Simulation summary

Compound	Space group	System	Method	Remark	Result
hcp iridium	-	+3.6% (11-20) biaxial strain	PBEsol	-	DOS within ~0.2 eV of E_F 1.271 states/eV per atom; average band velocity magnitude at E_F 5.073 10⁵ m/s; E_strain 77.48 meV/atom; mean in-plane stress σ_∥ (positive = tensile) 23.09 GPa
anti-CdI2-type Ti2O	P-3m1	-	N12	-	DOS within ~0.2 eV of E_F 0.390 states/eV per atom; average band velocity magnitude at E_F 3.518 10⁵ m/s
Cu8Ru	I4/mmm	under 3 GPa pressure	HISS	-	DOS within ~0.2 eV of E_F 0.269 states/eV per atom
CuRh2Sc	P4/mmm	-	r2SCAN	-	DOS within ~0.2 eV of E_F 1.176 states/eV per atom; average band velocity magnitude at E_F 2.897 10⁵ m/s; intraband plasma frequency ω_p (isotropic average) 4.957 eV; intraband plasma energy for polarisation parallel to the basal plane 5.188 eV; Drude plasma energy ħω_p along the c axis 4.460 eV; ⟨ρλ⟩ (orientational average) 7.271 10⁻¹⁶ Ω m²
YPd	Cmcm	+2.4% uniaxial strain along [010]	HSE06	-	DOS within ~0.2 eV of E_F 0.573 states/eV per atom; average band velocity magnitude at E_F 5.391 10⁵ m/s; axial stress under uniaxial loading (tensile positive) 1.686 GPa
Ga3Cu2	P-3m1	under uniaxial strain of +2.25% in the [0001] direction, other dimensions fixed	AM05	-	DOS within ~0.2 eV of E_F 0.368 states/eV per atom; E_strain 3.552 meV/atom; axial stress under uniaxial loading (tensile positive) 3.205 GPa
MoVN	P4/nmm	keeping the TaMoN lattice	SG4	-	DOS within ~0.2 eV of E_F 0.822 states/eV per atom
IrSb	P63/mmc	+3.6% uniaxial strain along [1-100], other dimensions held	r2SCAN	-	DOS within ~0.2 eV of E_F 0.486 states/eV per atom; average band velocity magnitude at E_F 7.460 10⁵ m/s; E_strain 18.59 meV/atom; axial stress under uniaxial loading (tensile positive) 8.216 GPa
Sn2AsSe	R-3m	-	SCAN+rVV10	-	DOS within ~0.2 eV of E_F 0.529 states/eV per atom; average band velocity magnitude at E_F 7.076 10⁵ m/s
SnMoW	I4/mmm	-1% (001) biaxial strain	rev-vdW-DF2	-	DOS within ~0.2 eV of E_F 0.332 states/eV per atom
A15 SnMo3	Pm-3n	+0.8% (110) biaxial strain	HISS	-	DOS within ~0.2 eV of E_F 0.467 states/eV per atom; E_strain 2.873 meV/atom; mean in-plane stress σ_∥ (positive = tensile) 3.533 GPa
Ir2NbZr2	Immm	-	r2SCAN	doubtful: the average over energy may be far from the value at the Fermi level itself, and can even change the other way	DOS within ~0.2 eV of E_F 0.838 states/eV per atom
WNbO4	P2/m	-	rVV10	-	DOS within ~0.2 eV of E_F 0.553 states/eV per atom
PbAuCs2F6	Fm-3m	-	HSE06	-	DOS within ~0.2 eV of E_F 0.124 states/eV per atom; elastic stiffness constant C11 6.41 GPa; elastic stiffness constant C12 71.75 GPa; elastic stiffness constant C44 11.55 GPa
GaCd2Ag	R3m	keeping the AgZn2Ga lattice	LDA	-	DOS within ~0.2 eV of E_F 0.245 states/eV per atom; average band velocity magnitude at E_F 10.67 10⁵ m/s
In3NAsSb	P3m1	uniaxial strain ∥ [1-100]: +0.5%	r2SCAN	-	DOS within ~0.2 eV of E_F 0.155 states/eV per atom; ⟨ρλ⟩ (orientational average) 70.43 10⁻¹⁶ Ω m²; E_strain 0.054 meV/atom; axial stress under uniaxial loading (tensile positive) 0.194 GPa